Within ωB97M-V//ωB97X-D3(BJ), the gas-phase ion-pair formation e⁻ + YCl2(SH) → YCl(SH)⁺ + Cl⁻ + e⁻ (remark: not checked against measurements) is found to have a thermodynamic threshold (T = 0 K) of 8.17 eV.